Calculated properties

GeSb2Se2Te2 (R-3m), +2% biaxial strain in the (10-10) plane, other dimensions held by DFT-r2SCAN → lowest optical phonon at the zone centre (negative if imaginary) -69.58 cm⁻¹
RuNi3Si8 (Pm-3m) by MS-B86bl → density of states within about 0.4 eV of the Fermi level 0.226 states/eV per atom
Pb2Sn2S3Te (Cm) by vdW-DF2 → energy of formation -0.6 eV per atom
RaHfO3 (Pm-3m) by DFT (LDA) → shear modulus (Hill average) 113.9 GPa, Young's modulus (Hill average) 283.1 GPa, elastic constant C11 359.1 GPa, elastic constant C12 96.22 GPa, elastic constant C44 103.5 GPa
Ra2LaSbO6 (R-3) by DFT-r2SCAN (remark: doubtful) → static permittivity 24
Nb2PtAl3 (P63/mmc), on the lattice of Nb2NiAl3 by DFT (LDA) → density of states within about 0.4 eV of the Fermi level 0.367 states/eV per atom
CdScAsSe (R3m) by PET-OMat-S (machine-learned potential) → shear modulus (Hill average) 9.19 GPa, Young's modulus (Hill average) 25.99 GPa, elastic constant C11 62.86 GPa, elastic constant C12 43.25 GPa, elastic constant C13 42.27 GPa, elastic constant C33 71.77 GPa
MgInAlSe4 (I-4), +1.5% biaxial strain in the (110) plane by DFT-r2SCAN (remark: without LO-TO splitting) → top optical phonon 360 cm⁻¹